First-principles data

According to PET-MAD-S 1.6 (machine-learned potential), a neutral Si-on-Ru antisite (12-fold site) in Zr4Ru7Si6 (space group Im-3m) (34-atom cell, from the pure elements) has an E_f of -0.31 eV.